DFT results

* Na2CrTi2Se6 in P-1: HSE06 theoretical VBM–CBM gap 1.17 eV
* Ag2HgGeTe4 in I-42m: HSE06 theoretical VBM–CBM gap 0.23 eV
* KGd(SO4)2·H2O in P21/c: r²SCAN theoretical VBM–CBM gap 4.69 eV
* Pb2O(OH)I in C2/m: HSE06 theoretical VBM–CBM gap 2.87 eV
* KAlH4P4O14 in P-1: HSE06 theoretical VBM–CBM gap 7.82 eV
* PdVTe5 in Cmcm: HSE06 theoretical VBM–CBM gap 0.00 eV
* barium nickel platinum germanide BaNiPtGe2 in I-4m2: r²SCAN theoretical VBM–CBM gap 0.00 eV
* yttrium copper tin sulfide YCuSnS3 in P21/m: HSE06 theoretical VBM–CBM gap 2.06 eV
* C2H5N5 in P21/c: HSE06 theoretical VBM–CBM gap 5.22 eV
* InGeAsS in P3m1: HSE06 theoretical VBM–CBM gap 1.14 eV
* strontium calcium oxide Sr3CaO4 in Pm-3m: HSE06 theoretical VBM–CBM gap 4.86 eV
* lead manganese plutonium oxide Pb2MnPuO6 in C2/m: r2SCAN+U theoretical VBM–CBM gap 1.61 eV
* barium holmium indium sulfide Ba3HoInS6 in R-3c: HSE06 (remark: 4f levels left out) theoretical VBM–CBM gap 3.48 eV
* lanthanum gold telluride LaAuTe2 in P-421m: HSE06 theoretical VBM–CBM gap 0.96 eV
* PdSnS in Pca21: HSE06 theoretical VBM–CBM gap 0.36 eV
* sodium cobalt hydride Na3CoH6 in Pnma: HSE06 theoretical VBM–CBM gap 4.47 eV
* calcium bismuth oxide CaBi2O4 in Pnma: r²SCAN theoretical VBM–CBM gap 2.01 eV
* silver tin fluoride Ag2SnF8 in C2/m: HSE06 theoretical VBM–CBM gap 2.59 eV
* Ag2CdGeTe2Se2 in Fmm2: HSE06 theoretical VBM–CBM gap 0.48 eV
* CsNiAsO4 in R-3: HSE06 theoretical VBM–CBM gap 4.77 eV
* N2S3O2 in C2/c: HSE06 theoretical VBM–CBM gap 2.14 eV
* lithium zinc fluoride Li2ZnF4 in C2/m: HSE06 theoretical VBM–CBM gap 7.63 eV
* Rb3KCl4 in Pm-3m: HSE06 theoretical VBM–CBM gap 6.37 eV
* potassium tin iodide K2SnI4 in Cmmm: r2SCAN+rVV10 theoretical VBM–CBM gap 2.68 eV